Computed values

formula & symmetry & theory & remark & result \\
\hline
Ni₂TiO₄ & Fd-3m & r2SCAN meta-GGA & with most of the surface rearranged & elongation of the equilibrium crystal habit 1; ECS flatness 1; area-weighted mean surface energy from the Wulff construction 1.519 J/m^2; energy of formation for a particle 5 nanometres in size -1.977 eV per atom; Wulff shape sphericity Ψ 0.94 \\
Fe₂Pd₅ & C2/c & r2SCAN meta-GGA & - & elongation of the equilibrium crystal habit 1.007; ECS flatness 1.04; fractional area of the dominant set of symmetry-equivalent faces on the Wulff polyhedron 18 %; area-weighted mean surface energy from the Wulff construction 1.66 J/m^2; energy of formation for a particle 5 nanometres in size 0.060 eV per atom; Wulff shape sphericity Ψ 0.95 \\
YCr(BO3)2 & R-3 & r2SCAN+rVV10 & - & elongation of the equilibrium crystal habit 1; ECS flatness 1.16; fractional area of the dominant set of symmetry-equivalent faces on the Wulff polyhedron 59 %; area-weighted mean surface energy from the Wulff construction 1.314 J/m^2; energy of formation for a particle 5 nanometres in size -2.874 eV per atom; Wulff shape sphericity Ψ 0.91 \\
GaSn₂Bi & I-42d & r2SCAN+rVV10 & - & elongation of the equilibrium crystal habit 1; ECS flatness 1.03; area-weighted mean surface energy from the Wulff construction 0.591 J/m^2; energy of formation for a particle 5 nanometres in size 0.210 eV per atom; Wulff shape sphericity Ψ 0.93 \\
Sc₅As₃ & Pnma & r2SCAN meta-GGA & - & elongation of the equilibrium crystal habit 1.05; ECS flatness 1.02; fractional area of the dominant set of symmetry-equivalent faces on the Wulff polyhedron 30 %; area-weighted mean surface energy from the Wulff construction 1.23 J/m^2; energy of formation for a particle 5 nanometres in size -1.053 eV per atom; Wulff shape sphericity Ψ 0.95 \\
Bi2(SeO3)2(SeO4) & C2/c & r2SCAN meta-GGA & - & elongation of the equilibrium crystal habit 1.67; ECS flatness 1.12; fractional area of the dominant set of symmetry-equivalent faces on the Wulff polyhedron 33 %; area-weighted mean surface energy from the Wulff construction 0.324 J/m^2; energy of formation for a particle 5 nanometres in size -0.969 eV per atom; Wulff shape sphericity Ψ 0.88 \\
Zr3Mn4Ge4 & Immm & r2SCAN meta-GGA & - & elongation of the equilibrium crystal habit 1.09; ECS flatness 1.12; fractional area of the dominant set of symmetry-equivalent faces on the Wulff polyhedron 57 %; area-weighted mean surface energy from the Wulff construction 1.49 J/m^2; energy of formation for a particle 5 nanometres in size -0.367 eV per atom; Wulff shape sphericity Ψ 0.92 \\
Ce2Ir12Si7 & P-6 & r2SCAN meta-GGA & - & elongation of the equilibrium crystal habit 1; ECS flatness 1.05; area-weighted mean surface energy from the Wulff construction 2.16 J/m^2; energy of formation for a particle 5 nanometres in size -0.630 eV per atom; Wulff shape sphericity Ψ 0.95 \\
Sc₂GaTe & P6₃/mmc & r2SCAN+rVV10 & with most of the surface rearranged & elongation of the equilibrium crystal habit 1.94; ECS flatness 1; fractional area of the dominant set of symmetry-equivalent faces on the Wulff polyhedron 49 %; area-weighted mean surface energy from the Wulff construction 0.70 J/m^2; energy of formation for a particle 5 nanometres in size -0.719 eV per atom; Wulff shape sphericity Ψ 0.89 \\
LiSrBS₃ & Pnma & r2SCAN+rVV10 & - & elongation of the equilibrium crystal habit 1.25; ECS flatness 1.01; fractional area of the dominant set of symmetry-equivalent faces on the Wulff polyhedron 32 %; area-weighted mean surface energy from the Wulff construction 0.531 J/m^2; energy of formation for a particle 5 nanometres in size -1.367 eV per atom; Wulff shape sphericity Ψ 0.87 \\
Sc₃Te₄ & R-3m & r2SCAN+rVV10 & - & elongation of the equilibrium crystal habit 1; ECS flatness 3.45; fractional area of the dominant set of symmetry-equivalent faces on the Wulff polyhedron 63 %; area-weighted mean surface energy from the Wulff construction 0.31 J/m^2; energy of formation for a particle 5 nanometres in size -1.258 eV per atom; Wulff shape sphericity Ψ 0.70 \\
V₃C & Cmcm & r2SCAN meta-GGA & - & elongation of the equilibrium crystal habit 1.01; ECS flatness 1.213; fractional area of the dominant set of symmetry-equivalent faces on the Wulff polyhedron 15 %; area-weighted mean surface energy from the Wulff construction 3.02 J/m^2; energy of formation for a particle 5 nanometres in size -0.148 eV per atom; Wulff shape sphericity Ψ 0.96 \\
ordered Ta₀.₅Nb₀.₅O₂ & C2/m & r2SCAN meta-GGA & - & elongation of the equilibrium crystal habit 1.18; ECS flatness 1.06; fractional area of the dominant set of symmetry-equivalent faces on the Wulff polyhedron 33 %; area-weighted mean surface energy from the Wulff construction 1.076 J/m^2; energy of formation for a particle 5 nanometres in size -2.701 eV per atom; Wulff shape sphericity Ψ 0.90 \\
ZrCuSi & Pnma & r2SCAN meta-GGA & - & elongation of the equilibrium crystal habit 1; ECS flatness 1.053; fractional area of the dominant set of symmetry-equivalent faces on the Wulff polyhedron 23 %; area-weighted mean surface energy from the Wulff construction 1.96 J/m^2; energy of formation for a particle 5 nanometres in size -0.473 eV per atom; Wulff shape sphericity Ψ 0.96 \\
Ca2Ga3Si & Pmm2 & r2SCAN+rVV10 & - & elongation of the equilibrium crystal habit 1.02; ECS flatness 1.07; area-weighted mean surface energy from the Wulff construction 1.07 J/m^2; energy of formation for a particle 5 nanometres in size -0.394 eV per atom; Wulff shape sphericity Ψ 0.94 \\
InSn₂Sb & I-42d & r2SCAN+rVV10 & - & elongation of the equilibrium crystal habit 1; ECS flatness 1.03; fractional area of the dominant set of symmetry-equivalent faces on the Wulff polyhedron 53 %; area-weighted mean surface energy from the Wulff construction 0.56 J/m^2; energy of formation for a particle 5 nanometres in size 0.169 eV per atom; Wulff shape sphericity Ψ 0.95 \\
Ba₄IrO₆ & R-3c & r2SCAN meta-GGA & - & elongation of the equilibrium crystal habit 1.34; ECS flatness 1; fractional area of the dominant set of symmetry-equivalent faces on the Wulff polyhedron 39 %; area-weighted mean surface energy from the Wulff construction 0.78 J/m^2; energy of formation for a particle 5 nanometres in size -2.274 eV per atom; Wulff shape sphericity Ψ 0.93 \\
Ti₈O₁₃ & R-3 & r2SCAN meta-GGA & - & elongation of the equilibrium crystal habit 1; ECS flatness 1.08; fractional area of the dominant set of symmetry-equivalent faces on the Wulff polyhedron 78 %; area-weighted mean surface energy from the Wulff construction 0.83 J/m^2; energy of formation for a particle 5 nanometres in size -3.104 eV per atom; Wulff shape sphericity Ψ 0.86 \\
CsLa₃O₅ & Pnma & r2SCAN meta-GGA & - & elongation of the equilibrium crystal habit 1.37; ECS flatness 1.28; fractional area of the dominant set of symmetry-equivalent faces on the Wulff polyhedron 54 %; area-weighted mean surface energy from the Wulff construction 0.59 J/m^2; energy of formation for a particle 5 nanometres in size -3.134 eV per atom; Wulff shape sphericity Ψ 0.89 \\
KNaNdNbO₅ & P4/nmm & r2SCAN+rVV10 & - & elongation of the equilibrium crystal habit 1; ECS flatness 1.12; fractional area of the dominant set of symmetry-equivalent faces on the Wulff polyhedron 53 %; area-weighted mean surface energy from the Wulff construction 0.81 J/m^2; energy of formation for a particle 5 nanometres in size -2.843 eV per atom; Wulff shape sphericity Ψ 0.93 \\
MgIn₂SnAs₄ & I-42m & r2SCAN+rVV10 & - & elongation of the equilibrium crystal habit 1; ECS flatness 1.01; fractional area of the dominant set of symmetry-equivalent faces on the Wulff polyhedron 50 %; area-weighted mean surface energy from the Wulff construction 0.763 J/m^2; energy of formation for a particle 5 nanometres in size -0.212 eV per atom; Wulff shape sphericity Ψ 0.94 \\
Li5Mg & Amm2 & r2SCAN+rVV10 & - & elongation of the equilibrium crystal habit 1.02; ECS flatness 1.008; fractional area of the dominant set of symmetry-equivalent faces on the Wulff polyhedron 37 %; area-weighted mean surface energy from the Wulff construction 0.61 J/m^2; energy of formation for a particle 5 nanometres in size 0.088 eV per atom; Wulff shape sphericity Ψ 0.95 \\
ordered Mg₀.₅Cd₀.₅O & R-3m & r2SCAN meta-GGA & - & elongation of the equilibrium crystal habit 1.02; ECS flatness 1; fractional area of the dominant set of symmetry-equivalent faces on the Wulff polyhedron 100 %; area-weighted mean surface energy from the Wulff construction 0.84 J/m^2; energy of formation for a particle 5 nanometres in size -1.981 eV per atom; Wulff shape sphericity Ψ 0.806 \\
spinel Mg₂GeO₄ & - & r2SCAN meta-GGA & with most of the surface rearranged & elongation of the equilibrium crystal habit 1; ECS flatness 1; fractional area of the dominant set of symmetry-equivalent faces on the Wulff polyhedron 42 %; area-weighted mean surface energy from the Wulff construction 1.81 J/m^2; energy of formation for a particle 5 nanometres in size -2.426 eV per atom; Wulff shape sphericity Ψ 0.96 \\